Calculated properties

compound	symmetry	case	theory	remark	result
cristobalite-like GeSe₂	I4̄2d	titanium incorporated on the germanium sublattice, Δμi = 0 for all elements, relative to the elemental phases	rev-vdW-DF2 with HSE06 band edges	not checked against measurements	midgap formation energy -1.76 eV; q minimizing the formation energy E_f(q) at EF = Eg/2 above the VBM 0.00 e
anatase TiO₂	I4₁/amd	manganese incorporated on the titanium sublattice, ground-state structure at each charge state q	DFT (r2SCAN)	not checked against measurements	relaxation volume (charge state -1, electron reservoir at the VBM) 0.5 Å³; relaxation volume in charge state -1 with the Fermi level at the conduction band minimum 1.0 Å³